Calculated properties

At the r2SCAN+rVV10 level, TiO₂ in the rutile structure ((110) film strained 50% of the way to the lattice of RhO2, space group Ima2, the ideal rutile cell's axes a ≤ b) (remark: not checked against measurements; functionals disagree on how polar it is; undoped rutile TiO2 comes out much too soft) shows an average polar shift of Ti in the a direction of 0.000 Å, an average polar displacement of Ti along b of 0.000 Å, a mean polar off-centring of titanium along the c axis of 0.000 Å and an ionic polarization calculated from formal charges of 0.0 μC/cm².
At the PBEsol on HSE06 geometries level, a C-on-Si substitution complexed with the O self-interstitial (C_Si–Oᵢ) in low quartz (SiO₂) (charge -1, spin 1/2, about C1 symmetry, nucleus: Si with 4 O at 1.58 to 1.63 Å, 3.59 Å from the atom with the most spin) (remark: this charge is never the stable one) shows a net spin within the atom's Voronoi cell of 0.002 electrons.